Simulation summary

Zr7TiCo4 in P1, middle pair
functional: r²SCAN+SOC
remark: doubtful: it includes the strain energy of another functional's geometry
energy change ΔE on forming the pair from isolated defects: -0.042 eV

Nb2Pt2S7Br in P3m1, trigonal, middle impurity pair
functional: HSE06+D3(BJ)
remark: doubtful: it includes the strain energy of another functional's geometry
energy change ΔE on forming the pair from isolated defects: 1.105 eV